Computed values

Calculations on hexagonal AlSc$_3$B$_8$ in P6/mmm with SCAN (remark: doubtful: it includes the strain energy of another functional's geometry) yield a mixing enthalpy with respect to P6/mmm ScB$_2$ and P6/mmm AlB$_2$ of -14.77 meV/atom.